Simulation summary

crystal  space group  functional  magnetic moment [μB/atom]
Al6Ba4O13  No. 217  GGA-PBEsol  0.00